formula, symmetry, case, functional, remark, result
bare Ru(0001) surface, -, "ordered monolayer of the phosphonic acid C18H39O3P (R-PO(OH)2 → RPO3* + H2, R = octadecyl), 3.97 molecules/nm², 1 per cell", r2SCAN+rVV10 on rev-vdW-DF2 geometries, not checked against measurements, monolayer formation energy per molecule from the uncoated substrate and the vapor (negative values favorable) -3.64 eV; Φ_bare 5.17 eV
monoclinic HfO2, P21/c, "aluminum-copper pair (Al(Hf)–Cu(i)), charge -2, atom: Cu with 3 O at 1.93 to 2.51 Å, 1 Al at 2.56 Å and 3 Hf at 2.56 to 2.75 Å, part of the defect", HSE06 ΔSCF on r2SCAN geometries, "such values missed their lab check, which had only other elements", Cu 2p core-level binding energy shift relative to substitutional Cu on the Hf site in charge state -3 1.83 eV
Pca2₁ Hf0.5Zr0.5O2 with 6.25% Al on cation sites and 3.12% Cl on anion sites, -, "no applied stress, one quasirandom Hf15Zr15Al2O62Cl2 supercell, single-domain homogeneous reversal, Pbcm-mediated, O crossing from one side of the cation planes to the other", HSE06 on r2SCAN+rVV10 geometries, not checked against measurements, ferroelectric switching barrier 165.1 meV per formula unit
reaction Ir(MeCp)(cod)* → Ir(MeCp)* + cod* on Ir(111) precovered with 0.6 (MeCp) per nm², -, "1.61 nm² cell, cod: 1,5-cyclooctadiene", harmonic transition-state theory on RPBE//rev-vdW-DF2, "DFT didn't follow the whole path; may be too fast, as any rise to the separated fragments isn't counted", "log10 γ (reaction probability per gas-phase collision with the surface, no blocking by the layer, 300 °C) -30.4"
zinc blende AlN with Mg on 12.5% of the cation sites and compensating vacancies on 4.17% of the N sites, -, "stress-free, one quasi-random Al42Mg6N46 cell", DFT-PBEsol, not checked against measurements, cell parameter a 4.432 angstrom
aqueous [Sn(C2H7NO)(OH)(H2O)]⁺, -, "distorted seesaw, singlet, ligand bound by 1 alcohol OH and 1 amine N, protonated at coordinated alcohol O; ligand, in any protonation state: ethanolamine", B3LYP-D4/C-PCM with no outer waters, -, Sn–N(amine) distance 2.334 angstrom; bond length between Sn and the ligand's alcohol OH 2.562 angstrom; d(Sn–OH) 2.076 angstrom; Sn–OH2 bond length 2.545 angstrom
La_Ti in the TiN(001)/a-HfO2/TiN(001) stack, -, "interface 1, 0.7 Å from the electrode's outermost plane, site bonded to 5 N and 1 O, 8.6×10¹³ /cm²", LAK, one site in one model; not checked against measurements, "energy of formation with respect to double hexagonal close-packed lanthanum and hexagonal close-packed titanium, with the Fermi level set by the electrode 2.27 eV"
the gas-phase ligand exchange VCl4 + Si2H6 → VHCl3 + SiH3SiH2Cl, -, -, ωB97M-V//ωB97X-D3(BJ), not checked against measurements, Δ_rH(298 K) 34.6 kJ/mol; Gibbs free energy of reaction at 100 °C and 1 bar 18.3 kJ/mol; Gibbs free energy of reaction at 200 °C and 1 bar 14.1 kJ/mol; Gibbs free energy of reaction at 300 °C and 1 bar 9.9 kJ/mol; Gibbs free energy of reaction at 400 °C and 1 bar 5.7 kJ/mol
"isolated N2 molecule on a perfect, unsupported InSe monolayer", -, saddle-point configuration for penetration, r2SCAN+rVV10, bonds of the sheet break open, maximum displacement magnitude u_max among sheet atoms 1.72 angstrom; host-sheet strain energy E_strain 2.58 eV; net spin magnetic moment μ_s 0.00 Bohr magnetons
HfO2/SiO2 on strained Si0.75Ge0.25(001) with the in-plane lattice constant of Si, -, "O atom (bonded to 3 Si at 1.78 to 1.90 Å; 2.3 Å from the defect's centre; 1.8 Å into the amorphous SiO2 from the Si0.75Ge0.25/SiO2 interface at the channel's upper face) at a Si dangling bond (backed by one Ge, one O and one Si) with added O (charge +1; 0.2 Å into the Si0.75Ge0.25 from the Si0.75Ge0.25/SiO2 interface at the channel's upper face) in a stack", DFT-HSE06, one small model of the interface; the alloy is an ordered stand-in; the defect has rebonded away from its first site, ground-state intrinsic atomic orbital (IAO) charge on the oxygen atom -0.83 e
reaction HfCp2N* + H* → HfCpN* + CpH* on Hf/N-terminated HfN(100), -, -, rev-vdW-DF2, "this method puts whole depositions too far uphill; an adsorbate's ring lies on the surface, and has nearly left its metal", ΔE_r (each adsorbed species calculated separately) 0.69 eV
amorphous In2O3, -, "O atom (bonded to 4 In; 3.60 Å from the defect) at two interstitial H from a split H2 (charge 0; as one H on metal and a hydroxyl; the metals nearest to either H are In at 1.7 Å, In at 2.7 Å, In at 2.8 Å, In at 2.9 Å and In at 3.2 Å)", HSE06 on r2SCAN geometries, such values missed their lab check; a learned potential made the glass; includes a lasting rearrangement of the glass, ¹⁷O C_Q -3.11 MHz
"rock salt-type AlN:In,La (4.17% In, 4.17% La, relative to all cations)", -, "zero stress, one Al44In2La2N48 special quasirandom structure (SQS)", DFT-r2SCAN, the same calculation in HSE06 missed its lab check, theoretical E_g (counting any defect levels) 4.23 eV
ZrSi2, Cmcm, "free-standing 1.19 nm thick (110) film, 20 atomic layers, both faces Si-terminated and cut 0.37 Å above the next Si layer, 300 K, current along [001]", PBEsol on rescaled r2SCAN geometries, not checked against measurements, width-normalized ballistic conductance at ΔE_F = -0.2 eV 4.37 G₀/nm; width-normalized ballistic conductance at ΔE_F = -0.1 eV 3.60 G₀/nm; width-normalized ballistic conductance at ΔE_F = +0.1 eV 4.39 G₀/nm; width-normalized ballistic conductance at ΔE_F = +0.2 eV 4.43 G₀/nm
periclase (MgO), -, "iron-for-magnesium substitution, charge 0, spin 2, about C2h symmetry, nucleus: Fe with 6 O at 2.12 to 2.15 Å, part of the defect and with the most spin", PBEsol on HSE06 geometries, "transition-metal guests' couplings missed their lab check; the orbital term is left out, and may be large", ⁵⁷Fe Fermi contact coupling -17.6 MHz; ⁵⁷Fe dipolar hyperfine parameter A_dip (A∥ = A_iso + 2A_dip) 5.39 MHz
gaseous GeF4(NH3), -, name: amminetetrafluorogermanium, binary-encounter-Bethe (BEB) theory on Hartree-Fock orbitals with an ωB97M-V threshold, this method missed its lab check, peak electron-impact total ionization cross section (TICS) 8.66 Å²
Ga7AlAs8, F-43m, "magnesium-for-aluminum substitution, ordered alloy, under the most favorable growth conditions for the defect, Δμ_Mg = -1.28 eV and Δμ_Al = -1.19 eV relative to the elemental phases", r2SCAN with HSE06 band edges, not checked against measurements, formation energy in the -1 charge state with the Fermi level at the valence band maximum 1.15 eV; formation energy (E_F = E_g/2) 0.41 eV
rock salt GaN with Li on 2.08% of the cation sites and Ti on 4.17% of the cation sites, -, "stress-free, one quasi-random Ga45Ti2LiN48 cell", DFT-PBEsol, the same calculation in r2SCAN+rVV10 missed its lab check, ΔE vs. wurtzite (B4) 751.5 meV per formula unit
aqueous Ge-O scission with HF as the etching species (Ge(OH)F2-OSiH3 cluster for SiGe oxide), -, "3 extra explicit H2O, [etchant] = 1 M, associative pathway", r2SCAN-D4/SMD//B3LYP-D4, this method missed its lab check, "ΔG(separated reactants → TS1) for Ge-F formation with 2 H transfers at 25 °C 15.3 kJ/mol; Gibbs free energy of the first intermediate (adduct) relative to the separated reactants at 25 °C -22.3 kJ/mol; Gibbs free energy of TS2 (Ge–O bond formation with H transfer) relative to the separated reactants at 25 °C -8.6 kJ/mol; Gibbs free energy change from the separated reactants to the second intermediate, an adduct, at 25 °C -38.1 kJ/mol; TS3 Gibbs energy vs. free reactants (2 H transfers, 25 °C) -20.8 kJ/mol; Gibbs energy ΔG at 25 °C of the third intermediate (an adduct) referenced to infinitely separated reactants -19.8 kJ/mol"
breaking of the silicon-silicon bond in Si(OH)3-SiH2F (a molecular model of silicon) by the F⁻ ion in water, -, "microsolvated by 3 extra waters, 1 mol/L etchant, associative route, not the most favorable path found", LC-ωPBE-D3(BJ)/SMD//B3LYP-D4, this method missed its lab check, largest free energy barrier at 25 °C measured from the reactants or any preceding minimum 70.5 kJ/mol
rutile GeO2, P42/mnm, "nitrogen-nitrogen pair (N(O)–N(O)), charge +1, spin 1/2, about C1 symmetry, nucleus: Ge with 4 O at 1.78 to 1.91 Å and 2 N at 1.92 Å, 1.92 Å from the atom with the most spin", DFT-HSE06, this charge is never the stable one; the isotropic part lacks core polarization, ⁷³Ge A-tensor principal component with the smallest absolute value 14.3 MHz; ⁷³Ge A-tensor principal component (second largest in magnitude) 16.2 MHz; ⁷³Ge principal hyperfine coupling constant (largest in magnitude) 16.4 MHz
amorphous Ga-Zn oxide (Ga:Zn = 1:1), -, "O atom (bonded to 1 Ga and 3 Zn; to 1 Ga and 2 Zn without the defect; 3.30 Å from the defect) at interstitial H (charge -1; as a hydroxyl; nearest metals Zn at 2.4 Å, Zn at 2.4 Å, Zn at 2.5 Å, Zn at 2.6 Å and Ga at 2.7 Å)", DFT-r2SCAN, such values missed their lab check; a learned potential made the glass; metals trap two of the electrons; includes a lasting rearrangement of the glass, ¹⁷O C_Q -2.58 MHz; asymmetry parameter η of the electric field gradient tensor 0.76
gas-phase oxidative addition Ru(chd)(CO)2 + H2S → RuH(chd)(SH)(CO)2, -, "chd: 1,3-cyclohexadiene", ωB97M-V//ωB97X-D3(BJ), this method missed its lab check on activation energies, 298 K activation enthalpy for the singlet channel measured from the separated-reactant asymptote -32.2 kJ/mol
amorphous In-Zn oxide (In:Zn = 2:1), -, "O atom (bonded to 2 In and 1 Zn; 2.98 Å from the defect) at an O vacancy holding one H (charge -1; as H on metal; the missing O was bonded to 4 In; nearest metals In at 1.7 Å, In at 2.4 Å, In at 2.5 Å, In at 2.5 Å and Zn at 2.8 Å)", LAK on r2SCAN geometries, "such values missed their lab check; a learned potential made the glass; it may ionize in a larger cell; metals trap two of the electrons, and in HSE06 such forms are almost never as stable as charge +1; includes a lasting rearrangement of the glass", ¹⁷O C_Q 4.48 MHz
α-AlF3(11-20), -, "reaction Al* + F* + SiBr4(g) → AlBr* + SiFBr3(g) at a top Al atom (originally bonded to 5 F), 1.39 nm² supercell", RPBE//r2SCAN+rVV10, not checked against measurements, ligand uptake energy (negative = exothermic) -0.03 eV
the aqueous equilibrium [Si(C3H2O4)(OH)4]²⁻ + C3H4O4 ⇌ [Si(C3H2O4)2(OH)2]²⁻ + 2 H2O, -, "ligand, in any protonation state: malonate", ωB97M-V/C-PCM//B3LYP-D4 with no outer waters, "not checked against measurements, and ωB97M-V/SMD's mean absolute error on binding constants is 9.3 log units", log K value for the reaction at 25 °C 7.1
"SnS-type monolayer of SnSiTe2 (Si and Te above, Sn and Te below)", -, optimized after seeding polar displacements, DFT-r2SCAN, not checked against measurements; another form is lower than the polar one, E_v vs. top-surface vacuum level -4.641 eV; E_CBM − E_vac (top side) -3.792 eV
diamond-cubic Ge, Fd-3m, "nitrogen-nitrogen pair (N(Ge)–N(Ge)), at the measured lattice, charge 0, D3d symmetry, local vibrational mode: the 3rd highest of 3", DFT-r2SCAN, the cell may be too small, 5th highest kinetic energy distribution (KED) fraction among the 6 germanium atoms 1.95 Å from the defect's nitrogen 0.06; 6th highest kinetic energy distribution (KED) fraction among the 6 germanium atoms 1.95 Å from the defect's nitrogen 0.06; displacement angle θ relative to ⟨111⟩ (one N of the two in the defect) 0 deg
O vacancy near the interface of HfO2/SiO2 on the Si(001) substrate, -, "2.8 Å into the amorphous HfO2 from interface 3, the second interface of SiO2 with HfO2, at a site bonded to 4 Hf, Fermi level at the VBM of Si, against O2 molecules", DFT-r2SCAN, one site in one model; the defect moves or rebonds away from this site; a lower structure may be missing; not checked against measurements, defect formation energy in charge state +2 5.55 eV
additional N atom in a-Mo2C, -, "one model cell, bottleneck saddle of the easiest infinite path, saddle neighbours Mo 1.95/1.96/2.03/2.17 Å, ZPE not included", PBEsol on rescaled r2SCAN geometries, not checked against measurements; for H in metallic glasses such barriers are mostly above the measured ones; a learned potential made the glass, permeability activation energy E_Φ per atom referenced to N2(g) 0.94 eV; diffusion activation energy E_D 2.34 eV
BN, F-43m, Ir on B's site, r2SCAN with HSE06 band edges, "spin-orbit coupling matters here, and is left out; less sure for a partly filled d or f shell; a charge may not be stable; the host's gap may be too narrow", E(−/2−) - E_VBM 5.65 eV; E_CBM - E(−/2−) 0.14 eV
gaseous GaF2Br, -, name: bromodifluorogallium, G0W0@ωB97X-D3(BJ)//ωB97X-D3(BJ), -, "vertical ionization energy from occupied level 1 (counted from the HOMO, degenerate levels as one) 12.0 eV"